compound; space group; system; theory; result
cubic copper; No. 225; N atom adsorption on the (111) surface, unreconstructed vicinal (332), close-packed B-type steps (triangular microfacet), terrace width 11.7 Å, one N per 7.6 Å of step length, N in an fcc site at the step, bound to 2 step-edge and 1 terrace Cu; DFT (PBEsol); "height relative to the unrelaxed step edge 0.94 Å; lateral offset from the unrelaxed step edge toward the lower terrace -0.69 Å; shortest nitrogen-copper distance 1.81 Å"
hexagonal ruthenium metal; No. 194; F atom adsorption on the (0001) surface, F adsorption at the close-packed B ledge (triangular riser), binding to 2 Ru in the edge row, line density 1/(8.1 Å), unreconstructed (01-19) vicinal face, terraces of mean width 10.5 Å bounded alternately by A and B ledges; DFT (PBEsol); "height relative to the unrelaxed step edge 1.32 Å; lateral offset from the unrelaxed step edge toward the lower terrace 0.59 Å; shortest fluorine-ruthenium distance 2.07 Å"